Simulation summary

| formula | space group | case | method | remark | electron affinity [eV] |
|---|---|---|---|---|---|
| (11-20)-oriented MoZnInF6 surface | P312 | 8.2 Å thick film | HSE06 | - | 2.93 |
| (010)-oriented Mg2Cd2HgS5 surface | Cm | 6.1 Å thick film | HSE06 | - | 3.53 |
| (010)-oriented Bi3SbTe6 surface | P2_1/m | 4.3 Å thick film | HSE06 | - | 3.62 |
| (11-20)-oriented TlCdSbBr6 surface | P312 | 14.3 Å thick film | PBEsol | - | 3.70 |
| (110)-oriented Ti2FePtSb2 surface | I-42d | 8.5 Å thick film | LDA | - | 4.14 |
| (010)-oriented Rb2CuTaSe4 surface | Fddd | 13.8 Å thick film | HISS | - | 2.56 |
| (11-20)-oriented SnGe4S4Te surface | R3m | 3.9 Å thick film | HSE06 | - | 3.64 |
| ordered SnS0.5Se1.5 | P-1 | two-dimensional (2D) nanosheet, 2-layer slab | SCAN+rVV10 | - | 5.39 |
| Cu2ZnSiS3Te | Cm | (010) surface, 7.5 Å film | HSE06 | - | 3.42 |
| Sn3GeO8 | Immm | (010) surface, 9.9 Å film | TASK | - | 5.82 |
| (100)-oriented ordered Ga0.4Al0.6P surface | C2 | 12.9 Å thick film | HSE03 | - | 4.47 |
| TeAsCl | P6_3mc | two-dimensional (2D) nanosheet, 1 monolayer | mBEEF | doubtful | 5.55 |
| (001)-oriented AgNO3 surface | P2_12_12 | 15.3 Å thick film | HSE06 | - | 3.65 |
| GaAlS3 | - | neutral Ga-on-Al antisite in a sheet, 20-atom cell | PBEsol | - | 4.39 |
| Sc2O2ClBr | Pmm2 | two-dimensional (2D) nanosheet, 1 monolayer | HISS | doubtful | 3.10 |
| Na4SnSe4 | P-421c | (001) surface, 10.9 Å film | r2SCAN | - | 3.76 |